Simulation summary

Formula  Symmetry  System  Method  Remark  Result
monoclinic HfO2  -  Ca_Hf-S_O, q = +2, 3-fold coordinated O site, host O–Hf bond lengths 2.04–2.14 Å  r²SCAN  such values missed their lab check  initial-state chemical shift of the oxygen 1s binding energy, referenced to the perfect lattice, for the atom with the higher value of 2 distinct kinds lying 3.2 Å from the centre of the defect 0.69 eV; initial-state O 1s core-level binding energy shift relative to the pristine crystal for an atom 3.4 Å from the defect center 0.68 eV; initial-state O 1s core-level binding energy shift relative to the pristine crystal for an atom 3.5 Å from the defect center 1.09 eV; initial-state O 1s core-level binding energy shift relative to the pristine crystal for an atom 3.9 Å from the defect center 0.66 eV; initial-state O 1s BE shift vs. pristine bulk (one atom at 4.0 Å from the defect center, lower-valued of 2 distinct environments there) 0.51 eV; initial-state chemical shift of the oxygen 1s binding energy, referenced to the perfect lattice, for the atom with the higher value of 2 distinct kinds lying 4.0 Å from the centre of the defect 0.66 eV
tetragonal TiSrO3  -  Al_Ti-H_i, q = 0  r²SCAN  such values missed their lab check  initial-state O 1s core-level binding energy shift relative to the pristine crystal for an atom 1.1 Å from the defect center 1.08 eV; initial-state O 1s core-level binding energy shift relative to the pristine crystal for an atom 1.7 Å from the defect center -0.12 eV; initial-state O 1s BE shift vs. the perfect crystal (avg. of 2 atoms, 2.2 Å from defect center) -0.19 eV; initial-state O 1s core-level binding energy shift relative to the pristine crystal for an atom 2.6 Å from the defect center -0.15 eV; initial-state O 1s core-level binding energy shift relative to the pristine crystal for an atom 2.9 Å from the defect center -0.14 eV; initial-state O 1s core-level binding energy shift relative to the pristine crystal for an atom 3.1 Å from the defect center 0.05 eV
ordered Hf0.5Zr0.5O2  Pc  Ta_Hf-Y_Zr, ferroelectric orthorhombic phase with alternating (001) planes of Hf and Zr, q = 0  r²SCAN  such values missed their lab check  initial-state chemical shift of the oxygen 1s binding energy, referenced to the perfect lattice, for the atom with the higher value of 2 distinct kinds lying 3.8 Å from the centre of the defect 0.38 eV; initial-state O 1s core-level binding energy shift relative to the pristine crystal for an atom 4.1 Å from the defect center -0.20 eV
bixbyite In2O3  Ia-3  Mg on In's site next to Ti on In's site, charge 0, on the In site with 6 O at 2.18 Å and the In site with 6 O at 2.13 to 2.23 Å  r²SCAN  such values missed their lab check  initial-state O 1s core-level binding energy shift relative to the pristine crystal for an atom 3.0 Å from the defect center 0.07 eV; initial-state O 1s BE shift vs. the perfect crystal (avg. of 2 atoms, 3.5 Å from defect center) -0.50 eV; initial-state O 1s core-level binding energy shift relative to the pristine crystal for an atom 3.6 Å from the defect center 0.07 eV
rhombohedral perovskite AlLaO3  -  Sb_Al, q = +2  r²SCAN  such values missed their lab check  initial-state O 1s BE shift vs. the perfect crystal (avg. of 6 atoms, 1.9 Å from defect center) 1.27 eV
A-La2O3  -  Zr_La-Va_O, charge q = +1, host site O (CN 6, d(O–La) = 2.73 Å)  r²SCAN  such values missed their lab check  initial-state chemical shift of the oxygen 1s binding energy, referenced to the perfect lattice, for the atom with the higher value of 2 distinct kinds lying 3.4 Å from the centre of the defect 0.36 eV; initial-state O 1s core-level binding energy shift relative to the pristine crystal for an atom 3.6 Å from the defect center 0.11 eV; initial-state O 1s core-level binding energy shift relative to the pristine crystal for an atom 4.2 Å from the defect center 0.10 eV; initial-state O 1s core-level binding energy shift relative to the pristine crystal for an atom 4.3 Å from the defect center 0.08 eV
monoclinic ZrO2  P2_1/c  Ge_Zr-Hf_Zr, q = -2  r²SCAN  such values missed their lab check  initial-state O 1s BE shift vs. the perfect crystal (avg. of 2 atoms, 1.3 Å from defect center) -0.26 eV; initial-state O 1s core-level binding energy shift relative to the pristine crystal for an atom 2.5 Å from the defect center -0.29 eV; initial-state O 1s BE shift vs. pristine bulk (one atom at 2.6 Å from the defect center, lower-valued of 2 distinct environments there) -0.36 eV; initial-state chemical shift of the oxygen 1s binding energy, referenced to the perfect lattice, for the atom with the higher value of 2 distinct kinds lying 2.6 Å from the centre of the defect -0.26 eV; initial-state O 1s BE shift vs. pristine bulk (one atom at 3.0 Å from the defect center, lower-valued of 2 distinct environments there) -0.64 eV; initial-state chemical shift of the oxygen 1s binding energy, referenced to the perfect lattice, for the atom with the higher value of 2 distinct kinds lying 3.0 Å from the centre of the defect -0.35 eV
hafnon (HfSiO4)  -  N_O-P_Si, q = -2  r²SCAN  such values missed their lab check  initial-state O 1s BE shift vs. the perfect crystal (avg. of 2 atoms, 1.9 Å from defect center) -0.35 eV; initial-state O 1s core-level binding energy shift relative to the pristine crystal for an atom 2.3 Å from the defect center -2.52 eV; initial-state Si 2p core-level binding energy shift relative to the pristine crystal for an atom 2.9 Å from the defect center -0.77 eV; initial-state O 1s BE shift vs. the perfect crystal (avg. of 2 atoms, 3.1 Å from defect center) -0.95 eV; initial-state O 1s BE shift vs. pristine bulk (one atom at 3.3 Å from the defect center, lower-valued of 2 distinct environments there) -0.82 eV; oxygen 1s initial-state chemical shift in binding energy, referenced to the perfect lattice and averaged over the 2 atoms in the higher-valued of 2 distinct sets lying 3.3 Å from the centre of the defect -0.69 eV
MgO  -  Na_Mg-Sc_Mg, q = 0  r²SCAN  such values missed their lab check  initial-state O 1s BE shift vs. the perfect crystal (avg. of 2 atoms, 1.6 Å from defect center) 0.16 eV; O 1s BE(defective) − BE(pristine), initial state only, 2-atom mean for the lower-valued of 2 kinds of site at 2.6 Å from the defect centre -0.46 eV; oxygen 1s initial-state chemical shift in binding energy, referenced to the perfect lattice and averaged over the 2 atoms in the higher-valued of 2 distinct sets lying 2.6 Å from the centre of the defect 0.55 eV; O 1s BE(defective) − BE(pristine), initial state only, 2-atom mean for the lower-valued of 2 kinds of site at 3.4 Å from the defect centre -0.53 eV; oxygen 1s initial-state chemical shift in binding energy, referenced to the perfect lattice and averaged over the 2 atoms in the higher-valued of 2 distinct sets lying 3.4 Å from the centre of the defect 0.46 eV